Simulation summary

monoclinic Ti4CoAl3 [Cm] by optB86b-vdW -> mean density of states in a window of roughly ±0.4 eV centred on EF 0.957 states/eV per atom
rhombohedral HgInPSe [R3m], (11-20) surface plane, 12.6 Å thick film by WC -> calculated band gap 0.82 eV
tetragonal LaScIn [P4/nmm] by PBEsol+SOC -> formation energy per atom -0.35 eV per atom
rhombohedral RuPtAl4 [R-3m], (11-20) surface plane, 8.3 Å thick film by DFT-r2SCAN -> calculated band gap 0.00 eV
rhombohedral AgInSe2 [R-3m] by DFT-r2SCAN -> mean density of states in a window of roughly ±0.4 eV centred on EF 0.303 states/eV per atom
monoclinic Ba2Ca3Ag2 [C2/m] by DFT-r2SCAN -> a-axis lattice constant 13.10 Å, length of lattice vector b 4.471 Å, cell parameter along the c axis 10.20 Å, ρ 3.729 g cm⁻³, mean nearest-neighbour distance 3.233 Å, β (conventional cell) 114.5 deg
tetragonal LaTa2Ru3 [P4/mmm] by PET-OMAD-S (machine-learned potential) -> elastic stiffness coefficient c44 31.38 GPa, Poisson's ratio (Voigt–Reuss–Hill average) 0.342, polycrystalline longitudinal elastic wave velocity vl 4.431 km s⁻¹, vt (polycrystal) 2.173 km s⁻¹, Debye characteristic temperature from elastic data 279.8 K
Nb6SnWS16 [Pm] by rev-vdW-DF2 -> mixing enthalpy with respect to R3m Nb3WS8 and R3m Nb3SnS8 35.71 meV per atom